| Formula | Symmetry | Case | Method | Remark | Result |
|---|---|---|---|---|---|
| MgLaIrGe2 | I-4m2 | (100) surface, 6.2 Å film | optB86b-vdW | - | density of states within about 0.2 eV of the Fermi energy 0.738 states/eV per atom |
| Mg-Sc-Zr compound MgScZr | - | (100) slab, about 8 Å thick, with lithium in place of the outermost magnesium | PBEsol | - | density of states within about 0.2 eV of the Fermi energy 1.033 states/eV per atom |
| Sr-Mg-Ga compound SrMgGa₄ | P6̄m2, No. 187 | (112̄0) facet, 11.0 Å thick film | vdW-DF3-opt2 | - | density of states within about 0.2 eV of the Fermi energy 0.425 states/eV per atom |
| (110)-oriented Heusler AlRh₂Mn surface | - | 4.2 Å thick film | r2SCAN+rVV10 | - | density of states within about 0.2 eV of the Fermi energy 0.690 states/eV per atom; highest spin moment of any atom 4.142 μB |
| Sc₅SnTe₅ (scandium tin telluride) | C2/m, No. 12 | (100) facet, 6.1 Å thick film | r²SCAN | - | density of states within about 0.2 eV of the Fermi energy 0.444 states/eV per atom |
| Pt-Sn compound Pt₈Sn | I4/mmm, No. 139 | (001) facet, 5.9 Å thick film | r2SCAN+SOC | - | density of states within about 0.2 eV of the Fermi energy 1.070 states/eV per atom |
| AgCu2 | I4/mmm | - | r²SCAN | - | density of states within about 0.2 eV of the Fermi energy 0.275 states/eV per atom; mean Fermi velocity ⟨v_F⟩ 10.82 10⁵ m/s |
| Co-Pd compound Co₅Pd | P3̄m1, No. 164 | - | optPBE-vdW | - | density of states within about 0.2 eV of the Fermi energy 1.151 states/eV per atom; spin polarisation near the Fermi level -72.55 %; highest spin moment of any atom 1.735 μB |
| (001)-oriented layered perovskite RuSr₂O₄ surface | - | 12.7 Å thick film | vdW-DF-cx | - | density of states within about 0.2 eV of the Fermi energy 0.516 states/eV per atom |
| IrO₂ (iridium oxide) | P4₂/mnm, No. 136 | (101) facet, 7.7 Å thick film | r²SCAN | - | density of states within about 0.2 eV of the Fermi energy 0.508 states/eV per atom |
| Mg-Bi compound Mg₅Bi | R32, No. 155 | (101̄0) facet, 4.8 Å thick film | HSE06 | doubtful | density of states within about 0.2 eV of the Fermi energy 0.286 states/eV per atom |
| SrLaSi₄ (strontium lanthanum silicide) | I4̄m2, No. 119 | (100) facet, 4.4 Å thick film | PBEsol | - | density of states within about 0.2 eV of the Fermi energy 0.635 states/eV per atom |
| V₂AlN (vanadium aluminum nitride) | P6₃/mmc, No. 194 | (112̄0) facet, 7.1 Å thick film | PBEsol | - | density of states within about 0.2 eV of the Fermi energy 0.828 states/eV per atom |
| Ag-Cu-Al compound Ag₂CuAl₂ | Imm2, No. 44 | (010) facet, 5.6 Å thick film | PBEsol | - | density of states within about 0.2 eV of the Fermi energy 0.461 states/eV per atom |
| LaFeSi₂ (lanthanum iron silicide) | Cmcm, No. 63 | - | optB88-vdW | - | density of states within about 0.2 eV of the Fermi energy 0.547 states/eV per atom |
| CrPdP | P-62m | - | HSE06 | - | density of states within about 0.2 eV of the Fermi energy 0.135 states/eV per atom; spin polarisation near the Fermi level -12.36 %; highest spin moment of any atom 3.478 μB |
| Pu | Fddd | (010) surface, 9.7 Å film | PBEsol | - | density of states within about 0.2 eV of the Fermi energy 2.749 states/eV per atom |
| CrFeSb₄ (chromium iron antimonide) | P2/m, No. 10 | (110) facet, 5.5 Å thick film | r²SCAN | - | density of states within about 0.2 eV of the Fermi energy 0.353 states/eV per atom; spin polarisation near the Fermi level -53.54 %; highest spin moment of any atom 2.543 μB |
| Nb-Mo compound NbMo₄ | - | (010) slab, thickness ≈ 9 Å, indexed as {110} in the underlying cubic cell, W substituted for the outermost Mo | HSE06 | - | density of states within about 0.2 eV of the Fermi energy 0.563 states/eV per atom |
| Pr-Sn compound PrSn₃ | - | (111) slab, about 8 Å thick, with indium in place of the outermost tin | PBEsol | doubtful | density of states within about 0.2 eV of the Fermi energy 2.266 states/eV per atom |
| MgScIrNi | F-43m | (110) surface, 4.4 Å film | r2SCAN+rVV10 | - | density of states within about 0.2 eV of the Fermi energy 0.420 states/eV per atom |
| YIrSi₃ (yttrium iridium silicide) | I4mm, No. 107 | - | HSE12s | - | density of states within about 0.2 eV of the Fermi energy 0.225 states/eV per atom |
| Hf2NiZnN | P4/nmm | (100) surface, 13.6 Å film | r²SCAN | - | density of states within about 0.2 eV of the Fermi energy 0.428 states/eV per atom |
| Ca-La-Pd-Au compound CaLaPdAu | F4̄3m, No. 216 | (110) facet, 7.6 Å thick film | r²SCAN | - | density of states within about 0.2 eV of the Fermi energy 0.727 states/eV per atom |
| In-Sn compound In₈Sn₃ | C2/m, No. 12 | (100) facet, 15.3 Å thick film | HSE12 | doubtful: the cells may differ in a second way, such as a distortion that only some of them made, so their differences needn't come from the stated change | density of states within about 0.2 eV of the Fermi energy 0.320 states/eV per atom |
| Ta₄CoSi (tantalum cobalt silicide) | I422, No. 97 | (100) facet, 9.2 Å thick film | r²SCAN | - | density of states within about 0.2 eV of the Fermi energy 0.784 states/eV per atom |
| Au4Ag5In | C2/m | (100) surface, 21.7 Å film | PBEsol | doubtful | density of states within about 0.2 eV of the Fermi energy 0.251 states/eV per atom |
| Mo-Rh-Zn compound Mo₄Rh₅Zn | P4/mmm, No. 123 | (101) facet, 5.4 Å thick film | HSE06 | - | density of states within about 0.2 eV of the Fermi energy 0.602 states/eV per atom |
| SrAuZnSi₂ (strontium gold zinc silicide) | I4̄m2, No. 119 | (100) facet, 4.3 Å thick film | PBEsol | - | density of states within about 0.2 eV of the Fermi energy 0.327 states/eV per atom |
| Pt-Ni-Ga compound PtNiGa | C2/m, No. 12 | (110) facet, 10.2 Å thick film | optPBE-vdW | - | density of states within about 0.2 eV of the Fermi energy 0.592 states/eV per atom |
| Lu-Sn compound LuSn₂ | Cmcm, No. 63 | (001) facet, 4.3 Å thick film | HSE12 | - | density of states within about 0.2 eV of the Fermi energy 0.144 states/eV per atom |
| Ca₃RhIn₃Ge₂ (calcium rhodium indium germanide) | - | (101̄0) slab, slab thickness of about 13 Å, indexed in the ordered cell, Ca atoms nearest the surface replaced with Ba | PBEsol | - | density of states within about 0.2 eV of the Fermi energy 0.644 states/eV per atom |